Computed values

We ran r2SCAN on a $\mathrm{B_{O}}$ center in rutile germanium oxide (P4$_{2}$/mnm, No. 136) and found that its Bader charge on B for defect charge state q = +3 is 2.42 e.